Simulation summary

* NbMo3Se4Te4 (P3m1), iron dopant on a molybdenum site (next to 6 Te), 8.33% Fe: r²SCAN+rVV10 (remark: doubtful: the cells may differ in a second way, such as a distortion that only some of them made, so their differences needn't come from the stated change) cell spin magnetic moment 3.823 Bohr magnetons
* InGaAl4As6 (Cm), neutral arsenic vacancy (site 2 of 6), 36-atom cell: DFT (r2SCAN) cell spin magnetic moment 1 Bohr magnetons, max. atomic spin moment ms 0.114 Bohr magnetons
* CuGaCl2I2 (P1), neutral copper vacancy, 36-atom cell: hybrid DFT (HSE06) (remark: doubtful) cell spin magnetic moment 1 Bohr magnetons
* LiSc2RuO6 (P2_1/c), neutral oxygen vacancy (site 2 of 3), 40-atom cell: DFT (PBEsol) (remark: not the ground state) cell spin magnetic moment 10 Bohr magnetons, max. atomic spin moment ms 1.428 Bohr magnetons
* Fr3Cu3As2 (R-3m), germanium dopant on an arsenic site, 1 in 8: r²SCAN+D3(BJ)-ATM cell spin magnetic moment 1 Bohr magnetons, max. atomic spin moment ms 0.156 Bohr magnetons
* fergusonite-type YVO4, niobium dopant on an yttrium site, 1 in 4: GAM cell spin magnetic moment 1.997 Bohr magnetons, max. atomic spin moment ms 0.886 Bohr magnetons
* 3R-CuAlO2, iridium dopant on a copper site, 1 in 16: r²SCAN+rVV10 cell spin magnetic moment 2 Bohr magnetons, max. atomic spin moment ms 0.923 Bohr magnetons
* rocksalt PbS, molybdenum dopant on a lead site, 1 in 16: DFT (PBEsol) (remark: doubtful: the moment doesn't fit the electron count, so bands are partly filled on this k-mesh) cell spin magnetic moment 3.366 Bohr magnetons, max. atomic spin moment ms 1.849 Bohr magnetons
* Li-aegirine (LiFeSi2O6) (C2/c), manganese dopant on an iron site, 1 in 4: mBEEF (remark: not the ground state) cell spin magnetic moment 19 Bohr magnetons, max. atomic spin moment ms 4.192 Bohr magnetons
* KZnSb (P-6m2), indium dopant on a zinc site, 1 in 8: DFT (r2SCAN) (remark: doubtful: the moment doesn't fit the electron count, so bands are partly filled on this k-mesh) cell spin magnetic moment 0.667 Bohr magnetons, max. atomic spin moment ms 0.091 Bohr magnetons
* OsCd2C6N6 (P-31m), neutral nitrogen vacancy, 30-atom cell: DFT (r2SCAN) cell spin magnetic moment 1 Bohr magnetons, max. atomic spin moment ms 0.323 Bohr magnetons
* Zr3HfO8 (Pmm2), nitrogen dopant on an oxygen site (site 1 of 6), 6.25% N: MS2 cell spin magnetic moment 1 Bohr magnetons, max. atomic spin moment ms 0.535 Bohr magnetons
* SrHOI (P6_3mc), tellurium dopant on an iodine site, 1 in 8: DFT (r2SCAN) cell spin magnetic moment 1 Bohr magnetons, max. atomic spin moment ms 0.579 Bohr magnetons
* Ag2Ga2Se3Te (C2), antimony dopant on a selenium site (site 1 of 2), 1 in 12: hybrid DFT (HSE06) (remark: doubtful) cell spin magnetic moment 1 Bohr magnetons, max. atomic spin moment ms 0.256 Bohr magnetons
* Y2C3N6 (C2/m), selenium dopant on a nitrogen site (site 3 of 3), 1 in 18: DFT (PBEsol) cell spin magnetic moment 1 Bohr magnetons, max. atomic spin moment ms 0.117 Bohr magnetons
* SrWO4 (C2/c), silver dopant on a strontium site, 1 in 4: SCAN+rVV10 cell spin magnetic moment 1 Bohr magnetons, max. atomic spin moment ms 0.456 Bohr magnetons
* MnCo3Se4 (P-43m), neutral manganese vacancy, 32-atom cell: hybrid DFT (HSE06) (remark: doubtful) cell spin magnetic moment 13 Bohr magnetons, max. atomic spin moment ms 4.250 Bohr magnetons
* AlB5N6 (P3m1), silicon dopant on a boron site (site 3 of 5), 20% Si: DFT (r2SCAN) (remark: doubtful) cell spin magnetic moment 0.091 Bohr magnetons, max. atomic spin moment ms 0.016 Bohr magnetons
* zincblende GaSb (F-43m), zirconium dopant on a gallium site, 1 in 16: DFT (r2SCAN) cell spin magnetic moment 0.926 Bohr magnetons, max. atomic spin moment ms 0.512 Bohr magnetons
* Pb3O4 (Pbam), phosphorus dopant on an oxygen site (3-fold site), 1 in 16: DD-PBE0 (remark: doubtful) cell spin magnetic moment 0.500 Bohr magnetons, max. atomic spin moment ms 0.184 Bohr magnetons
* Y2ZnO4 (C2/m), gallium dopant on a zinc site, 1 in 4: r²SCAN+D3(BJ) cell spin magnetic moment 1 Bohr magnetons, max. atomic spin moment ms 0.076 Bohr magnetons
* wurtzite InN (P6_3mc), manganese dopant on an indium site, 1 in 18: hybrid DFT (HSE06) (remark: doubtful: the moment doesn't fit the electron count, so bands are partly filled on this k-mesh) cell spin magnetic moment 3.75 Bohr magnetons, max. atomic spin moment ms 3.598 Bohr magnetons
* MgZn5Te6 (P3m1), aluminum dopant on a zinc site (site 2 of 5), 1 in 15: DFT (PBEsol) (remark: doubtful) cell spin magnetic moment 0.067 Bohr magnetons, max. atomic spin moment ms 0.009 Bohr magnetons
* Ta2NbVO10 (Amm2), Ti substituting for Ta (site 1 of 2), 1 in 4: OFR2 cell spin magnetic moment 1 Bohr magnetons, max. atomic spin moment ms 0.109 Bohr magnetons
* Ag4CdGe2S7 (Cc), chlorine dopant on a sulfur site (site 6 of 7), 1 in 14: r²SCAN+rVV10 cell spin magnetic moment 1 Bohr magnetons, max. atomic spin moment ms 0.207 Bohr magnetons
* GaS (R-3m), ruthenium dopant on a gallium site, 1 in 14: r²SCANh cell spin magnetic moment 1 Bohr magnetons, max. atomic spin moment ms 0.701 Bohr magnetons
* Co3B2O6 kotoite, aluminum dopant on a cobalt site (site 1 of 2), 1 in 12: SOGGA11 (remark: not the ground state) cell spin magnetic moment 32 Bohr magnetons, max. atomic spin moment ms 2.613 Bohr magnetons
* In3Ga3AlSb7 (Cm), neutral interstitial hydrogen atom, 42-atom cell: r²SCAN+D3(BJ)-ATM (remark: doubtful) cell spin magnetic moment 0.500 Bohr magnetons, max. atomic spin moment ms 0.031 Bohr magnetons
* In5Al3As8 (Cm), neutral indium vacancy (site 2 of 5), 32-atom cell: mBEEF (remark: doubtful: the moment doesn't fit the electron count, so bands are partly filled on this k-mesh) cell spin magnetic moment 1.114 Bohr magnetons, max. atomic spin moment ms 0.321 Bohr magnetons
* NaH4AsO5 (P2_1/m), nitrogen dopant on an oxygen site (next to 1 As and 3 H), 5% N: DFT (PBEsol) cell spin magnetic moment 1 Bohr magnetons
* Ge3N4 (I4_1/amd), iron dopant on a germanium site (4-fold site), 1 in 12: DFT (r2SCAN) cell spin magnetic moment 4 Bohr magnetons, max. atomic spin moment ms 3.510 Bohr magnetons
* LiBr (P4_2/mnm), tellurium dopant on a bromine site, 1 in 16: DFT (LDA) cell spin magnetic moment 1 Bohr magnetons, max. atomic spin moment ms 0.347 Bohr magnetons